| formula | case | functional | remark | standard deviation of the formation energy over sites, charge state 0 [eV] |
|---|---|---|---|---|
| O vacancy in a-InGaZnO4 | Fermi energy at E_C, chemical potential set by ½O2 | HSE06 (relaxed in HSE06) | a learned potential made the glass; not checked against measurements; some of its traps are shallow in r2SCAN, and may ionise in a larger cell | 0.47 |